First-principles data

tetragonal TiTaNiGe5 (#123) by r²SCAN -> mean atomic volume 15.6 A^3/atom
hexagonal InBi (#187), uniaxially strained by -1% along [0001] by r2SCAN+D3(BJ) -> ⟨vF⟩ 10.26 10⁵ m/s
orthorhombic KNaTa2O6 (#38), ε_biax = +3% in the (100) plane by PBEsol -> lattice parameter along the a axis 7.820 Å, unit-cell edge length b 5.783 Å, lattice parameter c 5.783 Å, volumetric mass density 6.604 g/cm3, mean distance to the closest neighbouring atom 2.065 Å, minimum first-shell coordination distance d_min of K 2.752 Å
Y4InGaN2 (P-6m2) by HSE06 -> N(E) within ~0.2 eV of EF 0.422 states/eV per atom, shear modulus (VRH average) 60.22 GPa, E_VRH 148.8 GPa, elastic stiffness constant C11 172.3 GPa, elastic stiffness constant C12 53.24 GPa, elastic stiffness constant C13 53.46 GPa